DFT results

Formula  Symmetry  Case  experimental value  Method  Remark  Result
Ge₈S₃Se₃Te₂  Cm  2D form, thickness of 2 layers  -  r²SCAN+SOC  -  calculated bandgap 0.96 eV
(110) Pt₅MoV₄ surface  P4/mmm  7.6 Å slab  -  DFT-PBEsol  -  WF 4.87 eV
(010) Cd₂Cs₂OSe₂ surface  C2/m  10.8 Å slab  -  hybrid DFT (HSE06)  -  ionization potential (IP) 4.97 eV
Nb₄BSi  P4/mcc  -  -  DFT (r2SCAN)  -  electronic density of states near the Fermi level (within about 0.4 eV) 0.463 states/eV per atom
(100) Ag₃SiTe₄ surface  I4̄2m  15.4 Å slab  -  DFT (r2SCAN)  -  WF 4.53 eV
Mg2Pb3GeSn2Se8  C2/m  -  -  evGW0@r²SCAN  -  calculated bandgap 0.57 eV
InAu₅Cu₃  Imm2  -  -  DFT (r2SCAN)  -  E_f -0.05 eV atom⁻¹
ordered Hf₀.₇₅Zr₀.₂₅O₂  Pm  P-on-O substitution (site 2 of 8), substituted fraction x = 1/16  -  DFT-PBEsol  -  substitution energy 7.86 eV
Zn₂ZrSc  Cmcm  -  -  hybrid DFT (HSE06)  -  calculated bandgap 0.00 eV
SbAt₃  R3̄  2D form, thickness of 3 layers  -  r²SCAN+D3(BJ)  -  cleavage energy 0.23 J m⁻²
ordered Si₀.₅Ge₂.₅N₄  Pm  neutral Si on the Ge site (site 2 of 5), 28 atoms per supercell  -  HSEsol  -  calculated maximum bandgap in the neighbourhood of the Fermi energy 4.070 eV; calculated gap between the highest occupied and lowest unoccupied levels 4.070 eV
BiInMnZr₆  P6̄  -  -  r²SCAN-L  -  E_f -0.24 eV atom⁻¹
Pt₃Y₈PSe₄  R3̄m  neutral Pt self-interstitial, 32 atoms per supercell  -  optPBE-vdW  -  electronic density of states near the Fermi level (within about 0.4 eV) 0.581 states/eV per atom
Zn₂IrTa  F4̄3m  Ni-on-Zn substitution (next to 4 Ir and 4 Zn), substituted fraction x = 1/16  -  r²SCAN+rVV10  doubtful: the moment doesn't fit the electron count, so bands are partly filled on this k-mesh  calculated gap between the highest occupied and lowest unoccupied levels 0.000 eV
Au2Al  I41/amd  (001) surface, 17.1 Å film  bulk Au2Al (phase not stated): band gap = 0 eV (metallic, no gap)  DFT (LDA)  -  calculated bandgap 0.00 eV
Al₂In₂NP₃  Pmm2  neutral In on the Al site, relative to the pure elements, supercell of 32 atoms  -  r²SCAN+rVV10  -  formation energy 1.25 eV
Mo₄Nb  Fmmm  -  -  DFT-PBEsol  -  electronic density of states near the Fermi level (within about 0.2 eV) 0.554 states/eV per atom; G_Hill 111.1 GPa; Young's modulus E in the Hill approximation 291.5 GPa; Poisson's ratio (Hill) 0.312; longitudinal acoustic velocity (polycrystalline average) 6.353 km s⁻¹; vt (polycrystal) 3.321 km s⁻¹
CuGe₃As₄  Pmn2₁  -  -  PET-OMat-S (machine-learned potential)  -  bulk elastic modulus 56 GPa
(010) TiHf₂N surface  Immm  4.1 Å slab  -  vdW-DF2  -  electronic density of states near the Fermi level (within about 0.2 eV) 0.570 states/eV per atom
WMgO₄  C2/c  2D form, thickness of 2 layers  -  rev-vdW-DF2  -  cleavage energy 0.32 J m⁻²
Sn₂Ge₅Se₂Te₅  Cm  neutral Te-site vacancy (site 1 of 5), relative to the pure elements, supercell of 42 atoms  -  DFT (r2SCAN)  -  formation energy 2.23 eV
(100) NiMgSi surface  P4/nmm  3.8 Å slab  -  hybrid DFT (HSE06)  doubtful  WF 4.22 eV
(010) AlGa₃BAs₅ surface  Cm  5.8 Å slab  -  WC  doubtful: it includes the strain energy of another functional's geometry  surface energy γ 0.75 J m⁻²
Ta₃Ti₂Si₄  P2₁/c  -  -  DFT (r2SCAN)  -  E_f -0.69 eV atom⁻¹